[PET-OMat-S (machine-learned potential)] BaCaN4 (space group C2, no. 5): lowest optical phonon at the zone centre (negative if imaginary) = 112.3 cm⁻¹